Simulation summary

Calculations on PuSe₂ in P4/nmm with r²SCAN yield a volume-normalized absorption cross section of a small nanosphere in water (400–700 nm) of 23 μm²/μm³ and a volume-normalized absorption cross section of a small nanosphere in water (700–1350 nm) of 7.2 μm²/μm³.
With r²SCAN, we obtain for SrAu4GaAl8 in P4mm a volume-normalized absorption cross section of a small nanosphere in water (400–700 nm) of 19 μm²/μm³ and a volume-normalized absorption cross section of a small nanosphere in water (700–1350 nm) of 5.3 μm²/μm³.
Calculations on Ba₂Pd₆ZnSn in C2/m with r²SCAN yield a volume-normalized absorption cross section of a small nanosphere in water (400–700 nm) of 18 μm²/μm³ and a volume-normalized absorption cross section of a small nanosphere in water (700–1350 nm) of 6.3 μm²/μm³.
With r²SCAN, we obtain for NiZn₂Al₆ in P-62m a volume-normalized absorption cross section of a small nanosphere in water (400–700 nm) of 5.6 μm²/μm³ and a volume-normalized absorption cross section of a small nanosphere in water (700–1350 nm) of 2.2 μm²/μm³.
With r²SCAN, we obtain for SrZn₂Ga in Amm2 a volume-normalized absorption cross section of a small nanosphere in water (400–700 nm) of 15 μm²/μm³ and a volume-normalized absorption cross section of a small nanosphere in water (700–1350 nm) of 6.2 μm²/μm³.
With r²SCAN, we obtain for La₂Pd₈B in Amm2 a volume-normalized absorption cross section of a small nanosphere in water (400–700 nm) of 15 μm²/μm³ and a volume-normalized absorption cross section of a small nanosphere in water (700–1350 nm) of 4.7 μm²/μm³.
Calculations on CaIrGa₄ in Cmcm with r²SCAN yield a volume-normalized absorption cross section of a small nanosphere in water (400–700 nm) of 16 μm²/μm³ and a volume-normalized absorption cross section of a small nanosphere in water (700–1350 nm) of 4.1 μm²/μm³.
Calculations on YPd2Ge in Pnma with r²SCAN yield a volume-normalized absorption cross section of a small nanosphere in water (400–700 nm) of 17 μm²/μm³ and a volume-normalized absorption cross section of a small nanosphere in water (700–1350 nm) of 4.8 μm²/μm³.
With r²SCAN, we obtain for Y3Mg2RuIr2Zn in Amm2 a volume-normalized absorption cross section of a small nanosphere in water (400–700 nm) of 13 μm²/μm³ and a volume-normalized absorption cross section of a small nanosphere in water (700–1350 nm) of 4.3 μm²/μm³.
Calculations on Ca₃Te₂ in R-3m with r²SCAN+rVV10 yield a volume-normalized absorption cross section of a small nanosphere in water (400–700 nm) of 6.1 μm²/μm³ and a volume-normalized absorption cross section of a small nanosphere in water (700–1350 nm) of 14 μm²/μm³.
Calculations on LaAu₂Ga₂Sn in P-3m1 with r²SCAN yield a volume-normalized absorption cross section of a small nanosphere in water (400–700 nm) of 15 μm²/μm³ and a volume-normalized absorption cross section of a small nanosphere in water (700–1350 nm) of 3.5 μm²/μm³.
With r²SCAN, we obtain for TiFe₂Zn in P4/mmm a volume-normalized absorption cross section of a small nanosphere in water (400–700 nm) of 14 μm²/μm³ and a volume-normalized absorption cross section of a small nanosphere in water (700–1350 nm) of 4.7 μm²/μm³.
With r²SCAN, we obtain for Zr₂PtZn in Amm2 a volume-normalized absorption cross section of a small nanosphere in water (400–700 nm) of 17 μm²/μm³ and a volume-normalized absorption cross section of a small nanosphere in water (700–1350 nm) of 4.8 μm²/μm³.
Calculations on Sc₂ZnGa₂ in P4/mbm with r²SCAN yield a volume-normalized absorption cross section of a small nanosphere in water (400–700 nm) of 17 μm²/μm³ and a volume-normalized absorption cross section of a small nanosphere in water (700–1350 nm) of 5.6 μm²/μm³.
Calculations on ScHf3N2 in P-3m1 with r²SCAN yield a volume-normalized absorption cross section of a small nanosphere in water (400–700 nm) of 18 μm²/μm³ and a volume-normalized absorption cross section of a small nanosphere in water (700–1350 nm) of 9.6 μm²/μm³.
Calculations on CaRhSn₂ in Cmcm with r²SCAN yield a volume-normalized absorption cross section of a small nanosphere in water (400–700 nm) of 18 μm²/μm³ and a volume-normalized absorption cross section of a small nanosphere in water (700–1350 nm) of 8.2 μm²/μm³.